First-principles data

optB88-vdW run on MoW2Ta in Fm-3m finished: DOS near EF (about ±0.4 eV) = 0.464 states/eV per atom